Calculated properties

HgSbP in Cm, +1.6% uniaxial deformation along [010] | rVV10 | N(E) within ~0.2 eV of E_F: 0.143 states/eV per atom | ΔE vs. the undeformed cell: 0.920 meV/atom | axial stress under uniaxial loading (tensile positive): 0.572 GPa
Ru2RhAl3 in Cmmm, on the lattice of Ru2NiAl3 | PBEsol | N(E) within ~0.2 eV of E_F: 0.611 states/eV per atom
In₄AlPBi₄ in I4̄m2 | r2SCAN | N(E) within ~0.2 eV of E_F: 0.041 states/eV per atom
InGa2PSb2 in P3m1, at 6 GPa | PBEsol | N(E) within ~0.2 eV of E_F: 0.096 states/eV per atom
2H-Ag, (112̄0) in-plane biaxial strain of -1% | HSE06 | N(E) within ~0.2 eV of E_F: 0.245 states/eV per atom | average v_F: 14.68 10⁵ m/s | ΔE vs. the undeformed cell: 0.954 meV/atom | average in-plane stress (tensile positive): -1.218 GPa
Ga₃AlN₃As in P3m1, sheared by +3.6% between the [11̄00] and [112̄0] axes | optB88-vdW | N(E) within ~0.2 eV of E_F: 0.121 states/eV per atom
B19 MoRh | r2SCAN | N(E) within ~0.2 eV of E_F: 0.771 states/eV per atom | average v_F: 5.245 10⁵ m/s
SnGe₅ in P3m1 | WC | N(E) within ~0.2 eV of E_F: 0.058 states/eV per atom
Lu₃YO in Pm3̄m, at 0.5 GPa | r2SCAN | N(E) within ~0.2 eV of E_F: 1.262 states/eV per atom
NiPtCu₈ in P4/m, (001) in-plane biaxial strain of -0.8% | HSE06 (remark: doubtful) | N(E) within ~0.2 eV of E_F: 0.298 states/eV per atom
Hf₂GaBi₃ in P4̄m2 | HSE06 | N(E) within ~0.2 eV of E_F: 0.319 states/eV per atom
Sb2Se in P4/nmm | SCAN+rVV10 | N(E) within ~0.2 eV of E_F: 0.440 states/eV per atom